HSE06-D3(BJ)//r²SCAN+rVV10 predicts that the reaction Hf* + 4 Cl* + 2 THF(g) → Hf vacancy + HfCl4(THF)2(g) at a top Hf atom (originally bonded to 4 O and 3 Cl) on chlorinated monoclinic HfO2(-111), with 9.2 Cl per nm² (1.31 nm² cell) (remark: not checked against measurements; includes the strain of a crowded layer; may include a rearrangement of the surface) has an overall reaction energy per atom removed of 0.12 eV.
PBEsol predicts that the band of the Mo-F stretch of F bonded to Mo (mixed with the bend of OH bonded to two Al; the higher in wavenumber of 2 such; one mode per cell) at the reacting site before the step O-H* + O-MoF5* → (O)2MoF4* + HF (earlier: MoF6 binds at O-H and loses F as HF) on hydroxylated alpha-Al2O3 (0001) carrying 15.3 × 10¹⁴ bridging OH/cm² (supercell cross-section 1.4 nm²) has an avg. bond length (stretching bonds) of 1.868 Å.
PBEsol ΔSCF on r²SCAN+rVV10 geometries gives a Br atom (bonded to Si of the surface) of reacted TiBr4 (split into Br3Ti (on Si) and Br (on Si)) on bare Si(100), with buckled dimers (p(2×2)) (coverage 0.85 per nm²) (remark: its lab check passed, but had no case like this; other products may be lower) a BE(Br 3d5/2) relative to E_vac of the surface prior to adsorption (single-line experimental calibration) of 73.92 eV.
r2SCAN predicts that V_O + 1H defect complex in a-InGaZnO4 (270 K/ps quench) (charge 0, with H bonded to Ga at 1.62 Å, Zn at 2.09 Å, In at 2.30 Å, and 2.63 Å from the nearest O) (remark: a learned potential made the glass) has a QTAIM charge of H of -0.46 e.
r2SCAN predicts that the Σ7 (321) twin boundary in B20 CoSi (remark: not checked against measurements) has a W_sep (perfect crystal, cleaved on the boundary planes) of 4.64 J/m^2.
LAK on r²SCAN geometries gives an O atom (bonded to 4 In; 3.26 Å from the defect) at an O vacancy holding two H (charge +2; as one H on metal and a hydroxyl; the missing O was bonded to 4 In; nearest metals In at 1.9 Å, In at 2.2 Å, In at 2.3 Å, In at 2.5 Å and In at 3.7 Å) in amorphous In2O3 (remark: such values missed their lab check; a learned potential made the glass) a nuclear quadrupole coupling constant C_Q of ¹⁷O of -2.64 MHz.
transition-state theory on rev-vdW-DF2//r²SCAN+rVV10 gives the reaction RuCp2 → C10H9Ru* + H* (by C-H scission; RuCp2 = bis(cyclopentadienyl)ruthenium) on TiN(111) ending in a complete oxygen layer at the would-be nitrogen sites, with every third O atom bonded to H (lateral cell area 0.93 nm², under 10 Pa of gas) (remark: this method missed its lab check on sticking probabilities; a structure isn't fully relaxed; the product can fall back, so it assumes a further step that takes 1 s; with estimated vibrations) a log10 of the net rate per site in s⁻¹ at 150 °C, ignoring competing reactions of -30.3, a log10 of the net rate per site in s⁻¹ at 250 °C, ignoring competing reactions of -24.5, a log10 of the net rate per site in s⁻¹ at 350 °C, ignoring competing reactions of -21.5 and a log10 of the net rate per site in s⁻¹ at 450 °C, ignoring competing reactions of -20.3.
r²SCAN-D4//ωB97X-D3(BJ) predicts that the gas-phase ligand exchange Ni(CH2CHCH2)Cp + AlH(CH3)2 → NiHCp + Al(CH2CHCH2)(CH3)2 (remark: not checked against measurements) has a reaction enthalpy ΔHr (298 K) of 114.0 kJ mol⁻¹.
r²SCAN ΔSCF on r²SCAN+rVV10 geometries gives an N atom (bonded to 2 C and Mo, and to Ru of the surface; one of 2 alike) of intact adsorbed Mo(NMe2)4 on Ru(0001) surface with a 1/4 ML p(2×2) oxygen adlayer in hcp hollow sites (0.99 nm⁻² coverage) (remark: its lab check passed, but had no case like this; partly dissociated, with a bond stretched by over 18%) a N 1s BE (vs. EF, one-point calibration to experiment) of 397.79 eV.
CCSD(T)//ωB97X-D3(BJ) gives the gas-phase ion-pair formation e⁻ + nPrNH2 → NH2CH2CH2⁺ (rearranged) + CH3⁻ + e⁻ (parent molecule: propylamine) (remark: not checked against measurements) an Eth (thermochemical, 0 K) of 8.98 eV.
harmonic transition-state theory on RPBE//rev-vdW-DF2 predicts that the reaction Ir(cyclo[C(CHCH3)CHCHCHCH])* → Ir* + cyclo[C(CHCH3)CHCHCHCH]* on Si-terminated IrSi(011) (axes b < a < c) (remark: the saddle is mainly another motion than the bond's breaking) has a log10 of the forward rate constant in s⁻¹ at 200 °C of -6.9, a log10 of the forward rate constant in s⁻¹ at 300 °C of -3.4, a log10 of the forward rate constant in s⁻¹ at 400 °C of -1.0 and a log10 of the site-normalized backward rate constant in s⁻¹ at unit coverages, 300 °C of 11.8.
r²SCAN+rVV10 predicts that a Te atom (bonded to 2 C) of gaseous diisopropyltellurium (Te(iPr)2) (single molecule in vacuum) has a r(Te-C) of 2.18 Å.